First-principles data

- decomposition step of surface-bound cyclic CH2CH2CH2CH2CH2CH2CH2CH to cyclic CH2CH2CH2CH2CH2CH2CHCH plus adsorbed H on Rh(100): harmonic transition-state theory on r2SCAN+rVV10//rev-vdW-DF2 (remark: the same calculation in rev-vdW-DF2 missed its lab check on barriers) log10 k_fwd (s⁻¹) at 200 °C 11.3, log10 k_fwd (s⁻¹) at 300 °C 11.6, log10 k_fwd (s⁻¹) at 400 °C 11.8, 300 °C reverse rate constant per site at unit coverages, log10(k/s⁻¹) 4.2
- Ru(acac)2(CO)2* ⟶ Ru(CH3C(O)CHC(CH2)O)(acac)(CO)2* + H* over Ru(0001) at a precoverage of 5.0 O nm⁻², 1.59 nm² cell, acac: acetylacetonate: harmonic transition-state theory on r2SCAN+rVV10//rev-vdW-DF2 (remark: the same calculation in rev-vdW-DF2 missed its lab check on clean surfaces' barriers; may be too fast, as any rise to the separated fragments isn't counted) log10 k_fwd (s⁻¹) at 200 °C 12.8, log10 k_fwd (s⁻¹) at 300 °C 12.7, log10 k_fwd (s⁻¹) at 400 °C 12.7
- elementary step Mo((CH3)3CN)2(N(CH3)2)2(ads) → Mo((CH3)3CN)2(N(CH3)2)(ads) + N(CH3)2(ads) on CH3-precovered Mo(110) (5.7 CH3 nm⁻²), slab cell with a surface area of 1.75 nm²: harmonic transition-state theory on rev-vdW-DF2 (remark: this method missed its lab check on clean surfaces' barriers; the saddle has no imaginary mode on a rigid slab; getting through the layer probably has a higher barrier; may be too fast, as any rise to the separated fragments isn't counted) log10 k_fwd (s⁻¹) at 200 °C -0.1, log10 k_fwd (s⁻¹) at 300 °C 0.9, log10 k_fwd (s⁻¹) at 400 °C 1.6, log10 of the probability of reaction per impinging gas molecule at 300 °C, provided the layer does not block it -11.3